First-principles data

In₂PdTe₃ (R3̄m, No. 166)
functional: DFT-r2SCAN
total magnetic moment per atom: 0.00 μB per atom